DFT results

GdFeO3-type BiO$_3$Rh by r2SCAN meta-GGA -> volume 12.2 Å³/atom
AgF$_5$Si in I$\bar{4}$, no. 82 by r2SCAN+rVV10 -> volume 12.8 Å³/atom
SiH2 in Pnma by r2SCAN+rVV10 -> volume 16.4 Å³/atom
CaScCo4Si4 in P4/mmm by r2SCAN meta-GGA -> volume 14.1 Å³/atom